F1 Sb1 Sr1 Zn1 in P4/nmm
functional: DFT-r2SCAN
remark: without LO-TO splitting
highest-frequency Γ mode without LO–TO splitting: 263 1/cm

BaAgCrSe3 in P21/m
functional: DFT-r2SCAN
remark: without LO-TO splitting
highest-frequency Γ mode without LO–TO splitting: 248 1/cm

LaMgCuP2 in P3m1
functional: DFT-r2SCAN
remark: signs depend on the cell's orientation
electro-optical coefficient r13: -1.22 pm/V
electro-optical coefficient r51: -1.02 pm/V
electro-optical coefficient r33: -0.89 pm/V
electro-optical coefficient r22: 0.76 pm/V

Pb1 S1 in Pnma, conduction electrons
functional: PBEsol on HSE06 bands + spin-orbit coupling
drift mobility at room temperature: 110 cm²/(V s)
density-of-states-weighted mobility at room temperature: 45 cm²/(V s)
diffusion coefficient D at room temperature: 2.8 cm²/s
momentum scattering time (300 K): 21 fs
conductivity effective mass m*_c at room temperature: 0.33 m_e
m*_DOS (all valleys, 300 K): 0.54 m_e

Sr2HoSbO6 in P21/c, at 600 K
functional: DFT-r2SCAN
median mean free path (MFP) of heat-conducting phonons: 14 nm
median group velocity v_g of the heat carriers: 2.9 km/s
thermal-conductivity-weighted median phonon lifetime: 4.5 ps

Ca1 Cs4 F12 Ni3 in R-3m
functional: r2SCAN+U
F_vib(50 K): 39 meV atom⁻¹
F_vib(100 K): 36 meV atom⁻¹
F_vib(200 K): 19 meV atom⁻¹
F_vib(298 K): -8 meV atom⁻¹
F_vib(600 K): -131 meV atom⁻¹
F_vib(1000 K): -353 meV atom⁻¹

rhombohedral B4C, free holes
functional: r2SCAN + spin-orbit coupling
thermopower at 900 K for a doping level of 1e+18 cm⁻³: 760 uV/K
thermopower at 900 K for a doping level of 1e+19 cm⁻³: 562 uV/K
thermopower at 900 K for a doping level of 1e+20 cm⁻³: 363 uV/K
thermopower at 900 K for a doping level of 1e+21 cm⁻³: 168 uV/K

Hf3Pd4Bi4 in I-42m
functional: DFT-r2SCAN
high-frequency dielectric constant ε_∞: 21.6
phonon contribution to the static permittivity: 3.27
refractive index: 4.65
optical anisotropy Δn: 0.114
reflectance in the transparent region below the gap: 0.417
electronic polarizability volume: 55.1 Å³ per formula unit

ordered Sr0.25Ca0.75O in Pm-3m
functional: DFT-r2SCAN
rms atomic displacement of strontium per Cartesian direction at 0 K: 0.036 Å
rms atomic displacement of calcium per Cartesian direction at 0 K: 0.047 Å
rms atomic displacement of oxygen per Cartesian direction at 0 K: 0.060 Å

ordered Ga0.75Al0.25P in P-43m, conduction electrons
functional: r2SCAN + spin-orbit coupling
thermopower at 600 K for a doping level of 1e+18 cm⁻³: -617 uV/K
thermopower at 600 K for a doping level of 1e+19 cm⁻³: -420 uV/K
thermopower at 600 K for a doping level of 1e+20 cm⁻³: -231 uV/K
thermopower at 600 K for a doping level of 1e+21 cm⁻³: -94 uV/K

Nb3 O24 P6 Ta1 in R3
functional: DFT-HSE06
high-frequency dielectric constant ε_∞: 3.72
refractive index: 1.93
optical anisotropy Δn: 0.270
reflectance in the transparent region below the gap: 0.101
electronic polarizability volume: 55.6 Å³ per formula unit

Na1 P1 Zn1 in P4/nmm
functional: HSE06 + spin-orbit coupling
number density of carriers of each sign without doping at 900 K: 1.6e+15 cm⁻³

Se4 V5 in C2/m
functional: DFT-r2SCAN
average V vibrational frequency ω_av: 212 1/cm
average Se vibrational frequency ω_av: 159 1/cm

ZnNiP4O12 in C2/c
functional: r2SCAN+U and HSE06
maximum polar-mode LO frequency ω_LO: 1372 1/cm

SnGeO3 in R-3, electrons
functional: HSE06 + spin-orbit coupling
thermopower at 900 K for a doping level of 1e+18 cm⁻³: -732 uV/K
thermopower at 900 K for a doping level of 1e+19 cm⁻³: -534 uV/K
thermopower at 900 K for a doping level of 1e+20 cm⁻³: -335 uV/K
thermopower at 900 K for a doping level of 1e+21 cm⁻³: -140 uV/K

Cd3BeO4 in Pmn21, at 300 K
functional: DFT-r2SCAN
lattice thermal conductivity κ_L: 4.9 W/m·K
isotopically pure lattice thermal conductivity: 4.9 W/m·K
κ_L at 100 nm grain size: 3.3 W/m·K
phonon thermal diffusivity D_ph: 2.0 mm²/s
volumetric specific heat at constant volume: 2.45 MJ/(m³ K)
anharmonic phonon linewidth as a percentage of phonon frequency (weighted by heat capacity): 1.9